9R-barium ruthenate (R-3m), barium-site yttrium (site 2 of 2), 1 out of 6
functional: PBEsol
substitution energy: -0.41 eV

GdBi2O4Cl (P4/mmm), S substituting for O, 1 in 16
functional: TM
remark: doubtful: it includes the strain energy of another functional's geometry
substitution energy: 3.79 eV

ZrCu2Zn10 (P-1), zinc-site gold (10-fold site), 1 out of 20
functional: HSE06
substitution energy: -0.31 eV

TaSnSSe3 (P3m1), sulfur-site bismuth, 1 out of 4
functional: HSE06+D3(BJ)
remark: doubtful: it includes the strain energy of another functional's geometry
substitution energy: 2.36 eV

AuAg2Sn (I-4m2), gold-site palladium, 1 out of 8
functional: r2SCAN
substitution energy: -0.65 eV

Y2Sc3AlN6 (C2), Mg substituting for Sc (site 2 of 3), 1 in 12
functional: LDA
remark: doubtful: it includes the strain energy of another functional's geometry
substitution energy: 3.24 eV

CsNaTiO3 (Cmcm), oxygen-site phosphorus (6-fold site), 1 out of 18
functional: PBEsol
remark: doubtful: it relaxed to a cell whose proportions differ from the given one's by over 8%
substitution energy: 6.22 eV

HfAuIn (P-6m2), indium-site aluminum, 1 out of 12
functional: PBEsol
substitution energy: -0.68 eV

La3Pd4Zn4 (C2/m), zinc-site gallium, 1 out of 12
functional: r2SCAN
substitution energy: -0.43 eV

MgB7 (magnesium heptaboride) (Imma), boron-site zinc (site 1 of 5), 1 out of 28
functional: AM05
remark: doubtful: it includes the strain energy of another functional's geometry
substitution energy: 3.43 eV

Ge5Si (P31m), silicon-site gallium, 1 out of 6
functional: PBEsol
remark: doubtful
substitution energy: -0.05 eV

2H-WTe2 (P63/mmc), Cl substituting for Te, 1 in 16
functional: LDA
remark: doubtful: it includes the strain energy of another functional's geometry
substitution energy: -0.32 eV

La2IrPt3Si4 (P-4m2), Ga substituting for Pt (4-fold site), 1 in 12
functional: PET-OMat-S (machine-learned potential)
substitution energy: 1.24 eV

stannite-type CZTSe, tin-site hafnium, 1 out of 5
functional: HSE06
substitution energy: -2.15 eV

cotunnite hafnium oxide, hafnium-site tellurium, 1 out of 8
functional: HSE06
remark: doubtful
substitution energy: 8.85 eV

GeAs2Te4 (R-3m), Br substituting for Te (6-fold site), 1 in 16
functional: rVV10
substitution energy: -0.67 eV

BiTaO4 (bismuth tantalate) (P-1), bismuth-site antimony (site 2 of 2), 1 out of 4
functional: HSE06
substitution energy: 0.25 eV

LaCo (R-3m), cobalt-site nickel, 1 out of 14
functional: PBEsol
substitution energy: -0.31 eV

2H epsilon-gallium selenide, selenium-site lead (site 2 of 2), 1 out of 16
functional: r2SCAN+rVV10
remark: doubtful
substitution energy: 2.93 eV

Al6P3AsSb2 (P3m1), Ge substituting for Al (site 4 of 6), 1 in 18
functional: r2SCAN
remark: doubtful
substitution energy: 1.49 eV

MgZr2 (C2/m), zirconium-site hafnium, 1 out of 24
functional: BEEF-vdW
remark: doubtful: it includes the strain energy of another functional's geometry
substitution energy: 0.02 eV

laitakarite (Bi4Se3), selenium-site tellurium (3-fold site), 1 out of 12
functional: LDA
substitution energy: 0.22 eV

Sn3Si5Ge8 (P3m1), silicon-site boron (site 1 of 5), 1 out of 15
functional: r2SCAN
substitution energy: 1.20 eV

fluorite-type PtSn2 (Fm-3m), platinum-site indium, 1 out of 8
functional: r2SCAN
remark: doubtful
substitution energy: 2.65 eV